compound; symmetry; theory; elastic constant (C11) [GPa]; elastic constant (C12) [GPa]; elastic constant (C13) [GPa]; elastic constant (C22) [GPa]; elastic constant (C23) [GPa]; elastic constant (C33) [GPa]
RbCoC4O4; C2/c; r²SCAN; 13.1; 8.8; 8.3; 16.7; 9.4; 13.1